DFT results

* ScZrP2 (space group R-3m), (11-20) facet, t_film = 9.2 Å: r2SCAN work function 3.82 eV
* NbMo2Se4Te2, neutral Te-on-Se antisite defect (next to 2 Mo and 1 Nb) in a sheet, cell size N_atoms = 27: r2SCAN+SOC (remark: doubtful) work function 5.23 eV
* AuIn3, thin film exposing the (100) face, ~10 Å thick: LDA work function 4.05 eV
* La8PdSn2, thin film exposing the (001) face, about 13 Å thick, orientation given in the ordered crystal's axes, with lutetium in place of the outermost lanthanum: r2SCAN work function 3.22 eV
* Co2CuSn4 (space group R-3m), (0001) surface, 8.7 Å film: PBEsol work function 4.18 eV
* ZnMoN2 (space group P6_3mc), (11-20) facet, t_film = 5.8 Å: optB88-vdW work function 4.16 eV
* LiRhS2 (space group P-3m1), (10-10) surface, 9.3 Å film: LDA work function 5.51 eV
* Ca5Mg4Al (space group P4/mmm), (1 1 0) facet, t_film = 8.2 Å: PBEsol work function 3.21 eV
* Ru2Co3, thin film exposing the (001) face, ~13 Å thick ({110} of the parent cubic lattice): HSE06 (remark: doubtful) work function 4.10 eV
* Ni2AgSi, thin film exposing the (110) face, about 8 Å thick, orientation given in the ordered crystal's axes, with zinc in place of the outermost silver: SOGGA work function 4.61 eV
* Bi3S4 (space group R-3m), atomically thin sheet, N = 2 layers: HSE06+D3(BJ) (remark: doubtful) work function 4.81 eV
* Sc3PdAl3Si2 (space group P-62m), (10-10) facet, t_film = 11.4 Å: HSE06 work function 3.28 eV
* YPtPdIn, (110) film, about 12 Å thick, with Cd for the outermost In: r2SCAN work function 3.63 eV
* VMoN2 (space group P-6m2), (11-20) facet, t_film = 8.4 Å: r2SCAN+D3(BJ)-ATM work function 4.39 eV
* Mn2Co (space group I41/amd), (001) surface, 20.8 Å film: PBEsol (remark: not the ground state; doubtful) work function 4.58 eV
* Nb2VAu (space group P4/mmm), (1 1 0) facet, t_film = 6.8 Å: r2SCAN work function 4.39 eV
* CeCoC2 (space group Cc), (0 1 0) facet, t_film = 7.8 Å: r2SCAN+rVV10 work function 3.07 eV
* TiMnRuAl (space group F-43m), (1 1 0) facet, t_film = 4.2 Å: WC (remark: doubtful) work function 4.20 eV
* BaLaNi2As2 (space group P-3m1), (11-20) facet, t_film = 8.2 Å: LDA work function 3.52 eV
* Pd8Ag, thin film exposing the (100) face, ~8 Å slab cut parallel to {110} of the cubic parent structure, with Pt occupying the outermost Pd sites: LDA work function 5.42 eV
* Hf4CoBi2 (space group I4/mcm), (100) surface, 10.9 Å film: PBEsol work function 4.22 eV
* SrAgIn (space group P-62m), (10-10) facet, t_film = 13.5 Å: r2SCAN work function 2.58 eV
* MgLaCu2, thin film exposing the (10-10) face, roughly 8 Å in thickness, outermost Cu sites occupied by Au: PBEsol work function 3.44 eV
* Pd2Zn3Al2 (space group C2/m), (1 0 0) facet, t_film = 8.7 Å: r2SCAN work function 4.55 eV